* Cs2PuCl6 in P-3m1, +0.8% biaxial strain in the (11-20) plane: PBE0 calculated band gap 3.83 eV
* cubic intermetallic V₆PtIn in Pm3̄: hybrid DFT (HSE06) calculated band gap 0.00 eV
* Pd5AlGe in P4/mmm: vdW-DF3-opt2 calculated band gap 0.00 eV
* monoclinic TiCs₂F₄Cl₂ in C2/m, under 1 GPa: HISS calculated band gap 5.63 eV
* Ge4SnSSe4 in R3m, +1.5% uniaxial strain along [1-100]: DFT-PBEsol calculated band gap 0.29 eV
* GaAl4N2As3 in R3m, +1.5% biaxial strain in the (0001) plane: DFT (LDA) calculated band gap 0.00 eV
* tetragonal silver gallium scandium sulfide Ag₂GaScS₄ in I4̄: PBEsol0 calculated band gap 3.58 eV
* monoclinic ZnCd₂MgSO₃ in Pm, [010] axis strained uniaxially by +0.8%: hybrid DFT (HSE06) calculated band gap 1.76 eV
* tetragonal intermetallic Sc₂RhNi in P4/mmm: DFT (r2SCAN) calculated band gap 0.00 eV
* SrCaLi2P2 in P-3m1: hybrid DFT (HSE06) calculated band gap 1.90 eV
* monoclinic rhodium(III) bromide in C2/m, under 1 GPa: HSEsol calculated band gap 2.48 eV
* MgPb4S5 in R3m: hybrid DFT (HSE06) calculated band gap 1.41 eV